Calculations on the (0001) face of Tl4As2O7 [P-3m1] with r2SCAN+rVV10 yield a surface formation energy of 0.37 J m-2. Calculations on the (001) face of Co4Pd3 [I4/mmm] with r2SCAN meta-GGA yield a surface formation energy of 1.61 J m-2. With r2SCAN meta-GGA, we obtain for the (100) face of B1 lanthanum monosulphide a surface formation energy of 0.64 J m-2. Calculations on the (10-12) face of TiZn2 Laves phase with r2SCAN meta-GGA yield a surface formation energy of 1.84 J m-2. With r2SCAN+rVV10, we obtain for the (011) face of AgZnInSe3 [C2221] a surface formation energy of 0.47 J m-2. Calculations on the (001) face of GeAs4O12 [Pbcn] with r2SCAN meta-GGA yield a surface formation energy of 0.72 J m-2. Measurements on Si3N4 (phase not stated) find a mean surface energy of 1.8 J/m² (clean powder surface). With r2SCAN+rVV10, we obtain for the (3-1-21) face of α-trisilicon tetranitride (remark: may be polar) a surface formation energy of 3.25 J m-2. Calculations on the (10-12) face of titanium tin carbide MAX phase with r2SCAN meta-GGA yield a surface formation energy of 1.83 J m-2. With r2SCAN+rVV10, we obtain for the (102) face of Al2CS [I-42d] a surface formation energy of 1.82 J m-2. With r2SCAN meta-GGA, we obtain for the (133) surface of Sr2Rh5B4 [Fmmm] a surface formation energy of 1.65 J m-2. Calculations on the (102) face of rubidium perchlorate [Pnma] with r2SCAN+rVV10 yield a surface formation energy of 0.26 J m-2. Calculations on the (11-20) face of Sr3(BO3)P [P63/mmc] with r2SCAN+rVV10 yield a surface formation energy of 0.97 J m-2. Calculations on the (100) face of PbZrO4 [P2/c] with r2SCAN meta-GGA yield a surface formation energy of 1.37 J m-2. When Ga (Cmce) is measured, the mean surface energy is 0.77 J/m² (293 K). Calculations on the (110) surface of Ga [C2/c] with r2SCAN meta-GGA yield a surface formation energy of 0.54 J m-2. Calculations on the (310) surface of Ti2SnO6 [Pnnm] with r2SCAN meta-GGA yield a surface formation energy of 1.08 J m-2. Calculations on the (210) surface of Cd4TeS3 [P-43m] with r2SCAN+rVV10 (remark: perhaps lowered by a distortion) yield a surface formation energy of 0.65 J m-2. With r2SCAN meta-GGA, we obtain for the (100) face of zircon-type lutetium(III) phosphate a surface formation energy of 0.81 J m-2. Calculations on the (210) face of A15 V3Ni with r2SCAN meta-GGA yield a surface formation energy of 2.84 J m-2. Calculations on the (11-22) surface of SnH6S2Cl6 [P321] with r2SCAN+rVV10 (remark: perhaps lowered by a distortion) yield a surface formation energy of 0.14 J m-2. Calculations on the (210) surface of HfIrGe [Pnma] with r2SCAN meta-GGA yield a surface formation energy of 1.75 J m-2. With r2SCAN+rVV10, we obtain for the (210) face of gamma-trimeric sulfur trioxide a surface formation energy of 0.12 J m-2. With r2SCAN meta-GGA, we obtain for the (01-12) face of Sc3Ti5N8 [R-3m] a surface formation energy of 1.42 J m-2. Calculations on the (210) surface of RbPO2F2 [Pnma] with DFT (PBEsol) yield a surface formation energy of 0.09 J m-2. Calculations on the (021) face of LuMnGe2 [Cmmm] with r2SCAN meta-GGA yield a surface formation energy of 1.41 J m-2. Calculations on the (131) surface of PdCu4 [Cmmm] with r2SCAN meta-GGA yield a surface formation energy of 1.70 J m-2. With r2SCAN meta-GGA, we obtain for the (10-11) face of CaAg2Te2 [P-3m1] a surface formation energy of 0.23 J m-2. With r2SCAN meta-GGA, we obtain for the (11-2) face of ordered Zr0.5Ti2.5N2 [C2/m] a surface formation energy of 1.70 J m-2. Calculations on the (113) face of TiW7 [P4/mmm] with r2SCAN+rVV10 yield a surface formation energy of 4.05 J m-2. Calculations on the (111) face of CsGaO2 [Fd-3m] with r2SCAN meta-GGA yield a surface formation energy of 0.72 J m-2. With r2SCAN+rVV10, we obtain for the (10-1) face of Sr2InGe [P21/m] a surface formation energy of 0.49 J m-2. Calculations on the (010) face of K2AgAu [Cmcm] with r2SCAN meta-GGA yield a surface formation energy of 0.31 J m-2. Calculations on the (11-20) face of CaIn10O16 [R3m] with r2SCAN meta-GGA yield a surface formation energy of 1.18 J m-2.